DFT results

MgNi4O8 in R-3m, rhombohedral, (0001) facet by r2SCAN+U => surface energy per unit area 1.1 J/m2
MgAl10O16 in R3m, rhombohedral by r2SCAN => bulk elastic modulus 208 GPa
Li2TeS3 in P2_1/c, monoclinic by r2SCAN+rVV10 => heat of formation -0.8 eV atom⁻¹
Ti10Al3Sb3 in P-62m, hexagonal by r2SCAN => heat of formation -0.5 eV atom⁻¹
Fe3Ni12Ge in P4/mmm, tetragonal by r2SCAN with spin-orbit coupling in second variation => r2SCAN m_orb at the site with the largest local moment 0.043 μ_B
CaLaCuFeO6 in Pc, monoclinic by r2SCAN => maximum atomic magnetic moment μ_max 2.73 μ_B, magnetic polarization J 0.21 T, absolute spin polarisation at the Fermi level 100 %, energy advantage of parallel spin alignment over the best alternative arrangement -41 meV per magnetic atom
orthorhombic CaNbO3, (100) facet by PBEsol => work function 2.9 eV
Cs2AgF4 in Cmce, orthorhombic, (001) facet by r2SCAN => surface energy per unit area 0.2 J/m2
Ti2MoC2 in C2/m, (101) surface by r2SCAN => work function 4.2 eV
Bi2MnScO6 in C2/c, monoclinic by HSE06 => maximum atomic magnetic moment μ_max 3.32 μ_B, magnetic polarization J 0.00 T, energy advantage of parallel spin alignment over the best alternative arrangement -1 meV per magnetic atom
Sc3GeSe2 in Immm, orthorhombic, (105) facet by r2SCAN => work function 3.3 eV
Mg4Rh7P6 in Im-3m, (110) surface by r2SCAN => surface energy per unit area 1.6 J/m2